First-principles data

crystal, system, method, remark, result
α-cristobalite SiO2(101) with 4.9 Si-H per nm², "etch step (*O)3SiH + H2O(g) → (*O)3Si(OH) + H2(g) (H2O replacing H), 1.63 nm² cell", transition-state theory on r2SCAN+rVV10, this method missed its lab check on barriers, "log10 of the rate of crossing the barrier in s⁻¹ (from the gas at 1 Torr, per free site, 25 °C) -19.4; log10 of the rate of crossing the barrier in s⁻¹ (from the gas at 1 Torr, per free site, 250 °C) -10.2; log10 of the rate of crossing the barrier in s⁻¹ (from the gas at 1 Torr, per free site, 600 °C) -5.1; log10 of the rate constant of crossing the barrier in s⁻¹ (from the adsorbed state, 25 °C) -14.0; log10 of the rate constant of crossing the barrier in s⁻¹ (from the adsorbed state, 250 °C) -3.3"
Si(100)-(2×1) passivated with one H per dimer atom (two per dimer), "etch step (*Ge)(*Si)(*SiH)SiH + HCl(g) → (*Si)(*SiH)SiHCl + *GeH (HCl breaking the Si-Ge back bond; Ge in place of one of the site's Si neighbours), 1.18 nm² cell", transition-state theory on ωB97M-V//r2SCAN+rVV10, r2SCAN+rVV10 missed its lab check on barriers; a lower path may exist, "log10 of the rate of crossing the barrier in s⁻¹ (from the gas at 1 Torr, per free site, 25 °C) -19.0; log10 of the rate of crossing the barrier in s⁻¹ (from the gas at 1 Torr, per free site, 250 °C) -9.5; log10 of the rate of crossing the barrier in s⁻¹ (from the gas at 1 Torr, per free site, 600 °C) -4.3; log10 of the rate constant of crossing the barrier in s⁻¹ (from the adsorbed state, 25 °C) -12.8; log10 of the rate constant of crossing the barrier in s⁻¹ (from the adsorbed state, 250 °C) -2.2"
"NH₂/H-terminated AlN(101̄0) (one NH₂ per surface Al, one H per surface N)", "reaction N-AlMe2* + NH2 → N-AlMe(CH2)* + NH3 (hydrogen abstraction by a radical; following N-H* + AlMe3 → N-AlMe2* + CH4; the grafted Al is bonded to one N and one NH2 of the surface), 0.93 nm² cell", transition-state theory on r2SCAN+rVV10, not checked against measurements, "log10 of the rate of crossing the barrier in s⁻¹ (from the gas at 1 Torr, per free site, 100 °C) 4.1; log10 of the rate of crossing the barrier in s⁻¹ (from the gas at 1 Torr, per free site, 200 °C) 3.9; log10 of the rate of crossing the barrier in s⁻¹ (from the gas at 1 Torr, per free site, 300 °C) 3.8; log10 of the rate of crossing the barrier in s⁻¹ (from the gas at 1 Torr, per free site, 400 °C) 3.8; log10 of the rate constant of crossing the barrier in s⁻¹ (from the adsorbed state, 100 °C) 10.4; log10 of the rate constant of crossing the barrier in s⁻¹ (from the adsorbed state, 200 °C) 10.5"
"Si₀.₅Ge₀.₅(100)-(2×1) surface, each dimer atom capped by one Cl", "etch step (*Ge)(*GeCl)(*Si)SiCl + HCl(g) → (*Ge)(*GeCl)SiCl2 + *SiH (HCl breaking the Si-Si back bond), 1.22 nm² cell", transition-state theory on ωB97M-V//r2SCAN+rVV10, r2SCAN+rVV10 missed its lab check on barriers; one random arrangement of the alloy, "log10 of the rate of crossing the barrier in s⁻¹ (from the gas at 1 Torr, per free site, 25 °C) -24.4; log10 of the rate of crossing the barrier in s⁻¹ (from the gas at 1 Torr, per free site, 250 °C) -12.7; log10 of the rate of crossing the barrier in s⁻¹ (from the gas at 1 Torr, per free site, 600 °C) -6.3; log10 of the rate constant of crossing the barrier in s⁻¹ (from the adsorbed state, 25 °C) -17.8"
β-Si₃N₄(0001) with 6.0 surface NH₂ and 6.0 surface NH species per square nanometre, "reaction N-H* + ZrCl4 → N-ZrCl3* + HCl (first ligand exchange), 1.50 nm² cell", transition-state theory on r2SCAN+rVV10, this method missed its lab check on barriers; a higher saddle may lie on the way; the products lie above the transition state, "log10 of the rate of crossing the barrier in s⁻¹ (from the gas at 1 Torr, per free site, 400 °C) 4.1"
"H-passivated Si(001)-2×1, except at the reaction site, with a single Sb atom in the closest non-bonded top-layer site of the same type", "reaction Si2H6(g) → SiH3* + SiH3* (dissociative adsorption) at the two atoms of one dimer (bare Si and bare Si), no H on Sb, 2.36 nm² cell", transition-state theory on RPBE//r2SCAN+rVV10, r2SCAN+rVV10 missed its lab check on barriers, "log10 of the rate of crossing the barrier in s⁻¹ (from the gas at 1 Torr, per free site, 400 °C) -3.0; log10 of the rate of crossing the barrier in s⁻¹ (from the gas at 1 Torr, per free site, 600 °C) -1.8; log10 of the rate of crossing the barrier in s⁻¹ (from the gas at 1 Torr, per free site, 800 °C) -0.9; log10 of the rate of crossing the barrier in s⁻¹ (from the gas at 1 Torr, per free site, 1000 °C) -0.4"
"H-precovered Si(001)-(2×1), reaction site excepted, with one P atom in the subsurface directly under the site", "reaction SiH2Cl2(g) → SiH2Cl* + Cl* (dissociative adsorption) at the two atoms of one dimer (bare Si and bare Si), 2.36 nm² cell", transition-state theory on HSE06-D3(BJ)//r2SCAN+rVV10, r2SCAN+rVV10 missed its lab check on barriers; a lower path may exist; its electronic state is in doubt, "log10 of the rate of crossing the barrier in s⁻¹ (from the gas at 1 Torr, per free site, 400 °C) 2.7; log10 of the rate of crossing the barrier in s⁻¹ (from the gas at 1 Torr, per free site, 600 °C) 2.5; log10 of the rate of crossing the barrier in s⁻¹ (from the gas at 1 Torr, per free site, 800 °C) 2.4; log10 of the rate of crossing the barrier in s⁻¹ (from the gas at 1 Torr, per free site, 1000 °C) 2.3; log10 of the rate constant of crossing the barrier in s⁻¹ (from the adsorbed state, 400 °C) 10.3; log10 of the rate constant of crossing the barrier in s⁻¹ (from the adsorbed state, 600 °C) 10.6"
Ge(100)(2×1) with two Br atoms per dimer (one on each Ge), "etch step (*Ge)2(*GeBr)GeBr + HBr(g) → (*Ge)(*GeBr)GeBr2 + *GeH (HBr breaking the Ge-Ge back bond), 1.28 nm² cell", transition-state theory on rev-vdW-DF2//r2SCAN+rVV10, r2SCAN+rVV10 missed its lab check on barriers; a higher saddle may lie on the way; a lower path may exist, "log10 of the rate of crossing the barrier in s⁻¹ (from the gas at 1 Torr, per free site, 25 °C) -19.9; log10 of the rate of crossing the barrier in s⁻¹ (from the gas at 1 Torr, per free site, 250 °C) -10.2; log10 of the rate of crossing the barrier in s⁻¹ (from the gas at 1 Torr, per free site, 600 °C) -5.0; log10 of the rate constant of crossing the barrier in s⁻¹ (from the adsorbed state, 25 °C) -13.8; log10 of the rate constant of crossing the barrier in s⁻¹ (from the adsorbed state, 250 °C) -3.1"